## La4As3 (space group I-43d)
linear response in r2SCAN results
dimensionless e-ph coupling constant: 0.88

## BaCaAl8 (space group P4/mmm), spin-orbit: if heavy
linear response in r2SCAN results
dimensionless e-ph coupling constant: 0.37